We ran PBEsol on HfTaAl2 (Cmmm) and found that its density of states N(E) averaged over approximately E_F ± 0.2 eV is 0.571 states/eV per atom, its average v_F is 4.933 10⁵ m/s, its shear modulus (VRH average) is 69.66 GPa, its aggregate Young's modulus Y (VRH) is 179.4 GPa, its Poisson's ratio (Voigt–Reuss–Hill average) is 0.288 and its longitudinal wave velocity of the polycrystalline aggregate is 4.845 km/s.
We ran AM05 on Hf2NbBi (P4/mmm) and found that its density of states N(E) averaged over approximately E_F ± 0.2 eV is 0.635 states/eV per atom, its average v_F is 4.535 10⁵ m/s, its shear modulus (VRH average) is 62.14 GPa, its aggregate Young's modulus Y (VRH) is 160.1 GPa, its C11 is 203.4 GPa and its C12 is 102.4 GPa.
When Ti2GeC (R-3m) is calculated with r2SCAN (remark: doubtful: the average over energy may be far from the value at the Fermi level itself, and can even change the other way), the density of states N(E) averaged over approximately E_F ± 0.2 eV is 0.522 states/eV per atom and the average v_F is 4.004 10⁵ m/s.
When AgAuSn8 (C222) is calculated with r2SCAN, the density of states N(E) averaged over approximately E_F ± 0.2 eV is 0.428 states/eV per atom.
We ran HISS on ZrNiCuAl (P-6m2) and found that its density of states N(E) averaged over approximately E_F ± 0.2 eV is 0.487 states/eV per atom.
We ran r2SCAN+SOC on Ta2WMoC4 (Amm2) and found that its density of states N(E) averaged over approximately E_F ± 0.2 eV is 0.596 states/eV per atom.
When infinite-layer SrCuO2 (P4/mmm) (-0.8% biaxial strain in the (001) plane) is calculated with LAK, the density of states N(E) averaged over approximately E_F ± 0.2 eV is 0.170 states/eV per atom and the average v_F is 7.006 10⁵ m/s.
When Ta2Ag (I4/mmm) is calculated with LDA, the density of states N(E) averaged over approximately E_F ± 0.2 eV is 0.627 states/eV per atom and the average v_F is 5.384 10⁵ m/s.
We ran r2SCAN+rVV10 on vanadium diselenide (P63/mmc) (cell parameters taken from VS2) and found that its density of states N(E) averaged over approximately E_F ± 0.2 eV is 0.168 states/eV per atom, its spin polarization near the Fermi level is -12.33 % and its largest local spin magnetic moment μ_spin is 0.975 Bohr magnetons.
When Nb3Pt2 (I4/mmm) is calculated with r2SCAN-L, the density of states N(E) averaged over approximately E_F ± 0.2 eV is 0.740 states/eV per atom.
When W3Cu (Immm) is calculated with PBEsol, the density of states N(E) averaged over approximately E_F ± 0.2 eV is 0.698 states/eV per atom, the average v_F is 3.926 10⁵ m/s, the intraband plasma frequency ω_p (isotropic average) is 4.994 eV and the (ρλ)_avg over directions is 9.923 10⁻¹⁶ Ω m².
When BaMgPd2Cd2 (P-3m1) is calculated with rSCAN, the density of states N(E) averaged over approximately E_F ± 0.2 eV is 0.423 states/eV per atom.
When TaNiAl (Imma) is calculated with optPBE-vdW, the density of states N(E) averaged over approximately E_F ± 0.2 eV is 0.948 states/eV per atom.
We ran r2SCAN on Pd2AuIn4 (C2/m) (under +3% shear between [010] and [001]) and found that its density of states N(E) averaged over approximately E_F ± 0.2 eV is 0.387 states/eV per atom, its E_strained − E_unstrained is 2.030 meV per atom and its τ is 0.975 GPa.
When LaPdZnGe2 (I-4m2) is calculated with BEEF-vdW, the density of states N(E) averaged over approximately E_F ± 0.2 eV is 0.276 states/eV per atom, the shear modulus (VRH average) is 42.08 GPa, the aggregate Young's modulus Y (VRH) is 108.4 GPa, the C11 is 141.8 GPa, the C12 is 46.53 GPa and the C13 is 62.87 GPa.
We ran r2SCAN on V4GaGe (P4/mmm) (biaxially strained by +2% in the (001) plane, cell otherwise fixed) and found that its density of states N(E) averaged over approximately E_F ± 0.2 eV is 0.754 states/eV per atom, its E_strained − E_unstrained is 13.82 meV per atom and its mean biaxial stress (tension positive) is 7.674 GPa.
We ran TASK on φ-AgIn2 (I4/mcm) and found that its density of states N(E) averaged over approximately E_F ± 0.2 eV is 0.353 states/eV per atom.
When ZrPtAg2 (Cmcm) is calculated with PBEsol, the density of states N(E) averaged over approximately E_F ± 0.2 eV is 0.547 states/eV per atom, the shear modulus (VRH average) is 37.49 GPa, the aggregate Young's modulus Y (VRH) is 103.2 GPa, the Poisson's ratio (Voigt–Reuss–Hill average) is 0.376, the longitudinal wave velocity of the polycrystalline aggregate is 3.970 km/s and the v_t (polycrystal) is 1.771 km/s.
When BaPdCuGa (R3m) (ε_biax = +1.5% in the (0001) plane) is calculated with PBEsol, the density of states N(E) averaged over approximately E_F ± 0.2 eV is 0.604 states/eV per atom, the average v_F is 4.965 10⁵ m/s, the E_strained − E_unstrained is 5.169 meV per atom and the mean biaxial stress (tension positive) is 2.416 GPa.
We ran rVV10 on H2Hg2O3 (P-3m1) and found that its density of states N(E) averaged over approximately E_F ± 0.2 eV is 0.302 states/eV per atom, its C11 is 83.12 GPa, its C12 is 59.48 GPa, its C13 is 33.89 GPa, its C33 is 70.24 GPa and its C44 is -0.08 GPa.
We ran r2SCAN on TiNbMoPt (F-43m) (on the lattice of TiNbMoCo) and found that its density of states N(E) averaged over approximately E_F ± 0.2 eV is 0.813 states/eV per atom and its average v_F is 3.781 10⁵ m/s.
We ran SCAN on V2AlO (P63/mmc) and found that its density of states N(E) averaged over approximately E_F ± 0.2 eV is 0.705 states/eV per atom.
When NbCu3 (I4/mmm) is calculated with r2SCAN, the density of states N(E) averaged over approximately E_F ± 0.2 eV is 0.365 states/eV per atom, the average v_F is 4.173 10⁵ m/s, the intraband plasma frequency ω_p (isotropic average) is 3.662 eV, the free-carrier plasma energy in the ab plane is 3.674 eV, the unscreened plasma frequency along c is 3.638 eV and the (ρλ)_avg over directions is 17.13 10⁻¹⁶ Ω m².
We ran HSE06 on MgSn (P-6m2) (cell parameters taken from InSn) and found that its density of states N(E) averaged over approximately E_F ± 0.2 eV is 0.412 states/eV per atom.
When Zr2MoCu (P4/mmm) (on the lattice of Zr2MoAu) is calculated with HSE06, the density of states N(E) averaged over approximately E_F ± 0.2 eV is 0.740 states/eV per atom and the average v_F is 4.335 10⁵ m/s.
When Zr3C (R-3c) is calculated with HSE06, the density of states N(E) averaged over approximately E_F ± 0.2 eV is 0.596 states/eV per atom.
When dimanganese nitride (P63/mmc) (ε_biax = +1.2% in the (0001) plane) is calculated with LDA, the density of states N(E) averaged over approximately E_F ± 0.2 eV is 0.824 states/eV per atom.
When SrMgCu2Cd2 (P-3m1) is calculated with r2SCAN-L, the density of states N(E) averaged over approximately E_F ± 0.2 eV is 0.442 states/eV per atom.
When Y3SeS2 (P-3m1) is calculated with optB88-vdW, the density of states N(E) averaged over approximately E_F ± 0.2 eV is 0.496 states/eV per atom.
We ran r2SCAN+rVV10 on In4Se2S (R-3m) (under 1.5 GPa pressure) and found that its density of states N(E) averaged over approximately E_F ± 0.2 eV is 0.396 states/eV per atom.
When ScIrSn (F-43m) is calculated with r2SCAN, the density of states N(E) averaged over approximately E_F ± 0.2 eV is 1.066 states/eV per atom, the average v_F is 3.524 10⁵ m/s, the intraband plasma frequency ω_p (isotropic average) is 4.527 eV and the (ρλ)_avg over directions is 10.05 10⁻¹⁶ Ω m².
When ZrAl2Si (Cmcm) is calculated with HSE06, the density of states N(E) averaged over approximately E_F ± 0.2 eV is 0.223 states/eV per atom.